First-principles data

1. In7GaP8 [Cm], As substituting for P (site 5 of 8), 1 in 16: r2SCAN+D3(BJ)-ATM calculated maximum gap around the Fermi energy 0.964 eV, calculated energy gap between occupied and unoccupied states 0.964 eV
2. Nb3ZrO6 [R-3, no. 148]: r2SCAN+D3(BJ)-ATM calculated maximum gap around the Fermi energy 1.238 eV, calculated energy gap between occupied and unoccupied states 1.238 eV
3. Al2CaSiO6 [Cc, no. 9], Ni on the Al site (Ni_Al) (6-fold site), 1 in 8: DFT-HSE06 calculated maximum gap around the Fermi energy 2.421 eV, calculated energy gap between occupied and unoccupied states 2.340 eV, total spin magnetic moment of the cell 3 μB, maximum site-projected spin moment 2.144 μB
4. CdZn5SSe5 [P3m1], neutral Se vacancy (site 2 of 5), 36-atom cell: HSEsol calculated maximum gap around the Fermi energy 2.276 eV, calculated energy gap between occupied and unoccupied states 2.276 eV